{"compound": "CsRb3Sr2Ca2As4", "space_group": "Fmm2", "system": "at 0.5 GPa", "method": "r²SCAN", "V/N [A^3/atom]": 37.0}
{"compound": "AgZn2InSe4", "space_group": "I-42m", "system": "-4.5% biaxial strain in the (001) plane", "method": "HSE", "remark": "without LO-TO splitting", "highest Γ-point phonon frequency [cm⁻¹]": 231}
{"compound": "Sn4SSe2Te", "space_group": "P4/mmm", "method": "HISS", "calculated E_gap [eV]": 0.00}
{"compound": "Mg2ZnCdPt2O8", "space_group": "Imm2", "system": "-0.5% uniaxial strain along [010]", "method": "r²SCAN", "lowest zone-centre optic mode frequency (negative when imaginary) [cm⁻¹]": 113.6, "average high-frequency dielectric constant": 4.924, "static refractive index n(0) averaged over directions": 2.219}
{"compound": "BeHg2Zn2Se5", "space_group": "I-4m2", "method": "GGA-PBEsol", "remark": "without LO-TO splitting", "highest Γ-point phonon frequency [cm⁻¹]": 469}
{"compound": "BaTiAs2O8", "space_group": "P-3", "method": "HSE06+BSE", "lowest direct exciton binding energy [eV]": 1.066, "lowest bright exciton energy [eV]": 4.138, "refractive index n at 589 nm with electron-hole interaction": 2.054}
{"compound": "Sc6As2PSb3", "space_group": "C2/m", "method": "HSE12", "calculated E_gap [eV]": 0.00}
{"compound": "Hf2Pd3Ag", "space_group": "P4mm", "method": "OFR2", "DOS near E_F (about ±0.4 eV) [states/eV per atom]": 0.398}
{"compound": "SmNi2P2", "space_group": "Fmmm", "system": "+3% biaxial strain in the (001) plane", "method": "PBEsol+SOC", "net spin moment [Bohr magnetons per atom]": 0.00}
{"compound": "AgAlO2", "space_group": "P63/mmc", "system": "+1% uniaxial strain along [0001]", "method": "GGA-PBEsol", "energy relative to the unstrained structure [meV/atom]": 1.481, "uniaxial tensile stress (negative in compression) [GPa]": 4.571}
{"compound": "Y2AuZn", "space_group": "P4/mmm", "method": "MACE-MPA-0 (machine-learned potential)", "V/N [A^3/atom]": 23.3}
{"compound": "BaPdBiO6", "space_group": "P312", "system": "on the lattice of BaPdSbO6", "method": "GGA-PBEsol", "lowest zone-centre optic mode frequency (negative when imaginary) [cm⁻¹]": 87.69}
{"compound": "Rb3K3OSe2", "space_group": "Fmm2", "system": "on the lattice of Rb3K3OTe2", "method": "GGA-PBEsol", "lowest zone-centre optic mode frequency (negative when imaginary) [cm⁻¹]": -46.94}
{"compound": "Mg4SSeTe2", "space_group": "P3m1", "method": "r²SCAN", "density [g cm⁻³]": 3.332, "mean NN distance [Å]": 2.605, "unit cell dimension a [Å]": 4.350, "unit-cell parameter c [Å]": 14.10, "average distance from the Mg site to its 4 nearest neighbors [Å]": 2.663}
{"compound": "Ti2CuNi3Al2", "space_group": "P-4m2", "method": "HSE", "calculated E_gap [eV]": 0.00}
{"compound": "Pt2MgGa", "space_group": "P4/mmm", "method": "r²SCAN", "intrinsic resistivity at 300 K [μΩ-cm]": 6.1}
{"compound": "VB2", "space_group": "P63/mmc", "method": "GGA-PBEsol", "lowest zone-centre optic mode frequency (negative when imaginary) [cm⁻¹]": 154.8}
{"compound": "IrGa", "space_group": "Pnma", "method": "HISS", "calculated E_gap [eV]": 0.00}
{"compound": "BaScGeF", "space_group": "P4/nmm", "system": "+1% biaxial strain in the (110) plane", "method": "r²SCAN", "unit cell dimension a [Å]": 4.678, "unit-cell parameter c [Å]": 9.393, "density [g cm⁻³]": 4.426, "mean NN distance [Å]": 2.711, "d_min(F–first shell) [Å]": 2.697, "longest F–X distance (X = first-shell neighbor) [Å]": 2.697}
{"compound": "TiNb3C2N2", "space_group": "I4/mmm", "method": "GGA-PBEsol", "calculated E_gap [eV]": 0.00}
{"compound": "NaCuHgSnS4", "space_group": "I-4", "method": "r2SCAN+SOC", "average electron effective mass [m0]": 0.12}
{"compound": "NiCo2Ge2", "space_group": "P3m1", "method": "GGA-PBEsol", "bulk modulus K [GPa]": 193}
{"compound": "MgHgSe2", "space_group": "P-4m2", "system": "+3.6% biaxial strain in the (001) plane", "method": "HSE", "calculated minimum vertical band gap [eV]": 1.448, "energy relative to the unstrained structure [meV/atom]": 10.24, "mean in-plane normal stress in the tension-positive convention [GPa]": 1.559}
{"compound": "HfZrPtN", "space_group": "P-6m2", "method": "LAK", "DOS near E_F (about ±0.2 eV) [states/eV per atom]": 0.679}